First-principles data

[transition-state theory on rev-vdW-DF2//r2SCAN+rVV10 (no better than guessing on published processes)] bare Mo(110) versus amorphous SiO2 with 4.1 F per nm², initial uptake of MoOCl4 with no inhibitor, precursor at 10 Pa (remark: this method missed its lab check on sticking probabilities; first steps on ideal surfaces, not a film's selectivity; one patch of a glass that a learned potential made; the limits are for a further step that takes 1 s or no time; the slab has a lower form; this approach missed its lab check on selectivity; uptake on Mo(110) may be too high; uptake on fluorinated SiO2 is rough): lower limit of log10 of the uptake rate on Mo(110) divided by that on fluorinated SiO₂ at 250 °C = 11.9, lower limit of log10 of the uptake rate on Mo(110) divided by that on fluorinated SiO₂ at 400 °C = 10.3, lower limit of log10 of the uptake rate on Mo(110) divided by that on fluorinated SiO₂ at 550 °C = 9.2, upper limit of log10[r(Mo(110))/r(F-terminated SiO₂)] at 250 °C = 15.0, upper limit of log10[r(Mo(110))/r(F-terminated SiO₂)] at 400 °C = 15.6, upper limit of log10[r(Mo(110))/r(F-terminated SiO₂)] at 550 °C = 16.0